Computed values

Compound  Case  Functional  Remark  Result
Si₂Cl₆* dissociation to 2 SiCl₃* on the Co/Si termination of CoSi₂(110)  -  rev-vdW-DF2  not checked against measurements  ΔE_r (each adsorbed species calculated separately) -1.60 eV
initially bare 4H-SiC(11-20), after adsorbing 14.9 S per nm²  removal of one surface atom as SiS(g), 1.07 nm² cell  rev-vdW-DF2//r2SCAN+rVV10  not checked against measurements; a rebuilt layer, which a real surface needn't reach; an upper bound  energy required for removal at the least strongly held site found, any ligands being taken from the surface 4.24 eV
InSb-I  point defect K(In)  DD-RSH-CAM  a further charge may be stable; this method missed its lab check  single stable charge state of the dopant 0.00 e
Si on C's site near the interface of Al2O3 on 4H-SiC(0001)  3.2 Å into the 4H-SiC from interface 2, the C face, (000-1), of 4H-SiC against Al2O3, at a site bonded to 4 Si  HISS  one site in one model; a metastable level in HSE06; the same calculation in HSE06 missed its lab check  0/-1 trap level above the valence band edge of 4H-SiC 3.42 eV; -1/-2 trap level above the valence band edge of 4H-SiC 2.20 eV
titanium-doped, cation-deficient ZnO, hexagonal BN-like polymorph with planarity enforced, 4.17% dopant and 4.17% compensating vacancies on cation sites  relaxed lattice parameters and positions (zero stress), one Zn₄₄Ti₂O₄₈ SQS, no configurational averaging  DFT-LDA  not checked against measurements  energy relative to the wurtzite-type (B4) structure 81.6 meV per formula unit
amorphous InGaZnO_x (In/Ga/Zn molar ratio 1/1/4)  O atom (bonded to 2 In and 2 Zn; 3.03 Å from the defect) at interstitial H (charge -1; as a hydroxyl; nearest metals Zn at 2.4 Å, Ga at 2.6 Å, Zn at 2.6 Å, Ga at 2.7 Å and Zn at 2.8 Å)  r2SCAN meta-GGA  such values missed their lab check; a learned potential made the glass; the structure isn't a minimum in HSE06; it may ionize in a larger cell; metals trap two of the electrons, and in HSE06 such forms are almost never as stable as charge +1; includes a lasting rearrangement of the glass  ¹⁷O quadrupolar coupling constant C_Q -2.29 MHz; electric field gradient asymmetry parameter 0.38
the reaction Co(CO)3(NO)* → Co(CO)3* + NO* on Al/Co-terminated CoAl(110) precovered with 14.3 Al per nm²  0.91 nm² cell  harmonic transition-state theory on rev-vdW-DF2  this method missed its lab check on clean surfaces' barriers; the surface itself rearranges; the layer rearranges into a lower form than its reference; an adsorbed state may be short-lived; only an estimate, as no saddle converged; may be too fast, as any rise to the separated fragments isn't counted  log10 k_fwd (s⁻¹) at 200 °C 8.9; log10 k_fwd (s⁻¹) at 300 °C 9.6; log10 k_fwd (s⁻¹) at 400 °C 10.1
BAs (F-43m) with O on 6.25% of the As sites (2.3×10²¹ cm⁻³)  periodic array of neutral dopants, at the undoped r2SCAN lattice, site symmetry mm2, no spin-orbit coupling  LAK on r2SCAN geometries  not checked against measurements; the valence band edge is ill-defined  shift of the lowest majority-spin VBM-derived level upon doping -0.402 eV; spectral weight w of the lowest-lying sublevel of the majority-spin valence-band edge 27 %; majority-spin VB edge shift (doped − undoped), second-lowest split level -0.298 eV; spectral weight of the 2nd-lowest sublevel of the split VB edge for majority spin 15 %; doping-induced shift of the third-lowest split valence-band-edge level (majority spin) 0.233 eV; spectral weight of the third-lowest level into which the valence band edge splits, majority spin 22 %
adsorbate-free TiC(100)  ordered monolayer of the carboxylic acid C9H18O2 (R-COOH → RCOO* + ½ H2, R = octyl), molecules packed at 3.57 per nm², 1 to a cell  rev-vdW-DF2  this kind of calculation missed its lab check; such changes were mostly too negative  work function shift relative to the uncoated surface -0.40 eV
amorphous InGaZnO_x (In/Ga/Zn molar ratio 1/3/6)  Zn atom (bonded to 5 O; 3.32 Å from the defect) at an O vacancy holding one H (charge -1; as H on metal; the missing O was bonded to 1 In, 1 Ga and 2 Zn; nearest metals Zn at 1.9 Å, Zn at 2.0 Å, Ga at 2.0 Å, In at 2.2 Å and Zn at 2.8 Å)  HSE06 on r2SCAN geometries  such values missed their lab check; a learned potential made the glass; it may ionize in a larger cell; metals trap two of the electrons, and in HSE06 such forms are almost never as stable as charge +1  ⁶⁷Zn quadrupole coupling constant (C_Q) 12.7 MHz
gas-phase reaction Zn(Me-amd)2 + H2O → Zn(OH)(Me-amd) + HMe-amd  Me-amd: N,N'-dimethylacetamidinato  ωB97M-V//PBE0-D3(BJ)  not checked against measurements  reaction free energy at 298 K and 1 bar 22 kJ/mol; reaction free energy at 500 K and 1 bar 10 kJ/mol; reaction free energy at 700 K and 1 bar -2 kJ/mol
an O vacancy with added N near the interface of amorphous ZrO2 on amorphous SiO2  1.2 Å into the amorphous ZrO2 from interface 1  HISS  one site in one model; a metastable level in HSE06; the defect moves or rebonds away from this site; includes a wider rearrangement of the stack; an unsure charge correction; the same calculation in HSE06 missed its lab check  thermodynamic transition level ε(+4/+3) relative to the valence band maximum of amorphous ZrO₂ 3.81 eV; thermodynamic transition level ε(+3/+2) relative to the valence band maximum of amorphous ZrO₂ 2.76 eV